First-principles data

| compound | symmetry | case | method | remark | result |
|---|---|---|---|---|---|
| MgAg2Ga5 | #55 | - | HSE12 | - | density of electronic states g(E) within roughly 0.4 eV on either side of the Fermi level 0.262 states/eV per atom |
| CrB-type ScSi | - | - | r2SCAN+SOC | - | density of electronic states g(E) within roughly 0.4 eV on either side of the Fermi level 0.486 states/eV per atom |
| Ga4B2As5Sb | P3m1 | - | GGA-PBEsol | - | second-order elastic constant C33 181.3 GPa; second-order elastic constant C44 39.20 GPa; ν_VRH 0.254; estimated Vickers hardness (empirical correlation) 6.940 GPa |
| Ta | #194 | Zr_Ta (16-fold site), 1-in-36 replacement | BEEF-vdW | - | density of electronic states g(E) within roughly 0.4 eV on either side of the Fermi level 0.846 states/eV per atom |
| Hf6Zr2N | #225 | Pb_Hf, 1-in-24 replacement | HSE | - | density of electronic states g(E) within roughly 0.4 eV on either side of the Fermi level 0.787 states/eV per atom |
| CsRb4Br5 | #139 | - | r²SCAN | - | calculated direct band gap 4.853 eV |
| GeSiC | #1 | V_Ge⁰ (site 1 of 4), supercell of 48 atoms | LDA | - | density of electronic states g(E) within roughly 0.4 eV on either side of the Fermi level 0.141 states/eV per atom |
| Zr10CrSb4As | #5 | V_Zr⁰ (6-fold site), 32-atom supercell, elemental reference states | r²SCAN | - | E_f 0.98 eV |
| Mg4La2PtCu | #38 | - | GGA-PBEsol | - | ΔEf -0.42 eV per atom |
| SbAsO3 | - | V_Sb⁰ in a sheet, supercell of 30 atoms | HISS | doubtful | ionization potential (IP) 7.67 eV |
| Ni10PbSiAs2 | #139 | - | HSEsol | - | density of electronic states g(E) within roughly 0.4 eV on either side of the Fermi level 0.382 states/eV per atom |
| ZrTi3Se8 | - | sheet | HSE | - | calculated electronic gap between occupied and empty levels 0.398 eV |